First-principles data

Q: What does LAK give for Mg2CdHg3Te6 (C2) (remark: doubtful: it includes the strain energy of another functional's geometry)?
A: The enthalpy of mixing ΔH_mix from the I4̄m2 end members MgHg₂Te₃ and MgCd₂Te₃ is 1.385 meV/atom.

Q: What does PBE+D3(BJ) give for MgCdHgTe3 (C222) (remark: doubtful: it includes the strain energy of another functional's geometry)?
A: The enthalpy of mixing ΔH_mix from the I4̄m2 end members MgHg₂Te₃ and MgCd₂Te₃ is 1.259 meV/atom.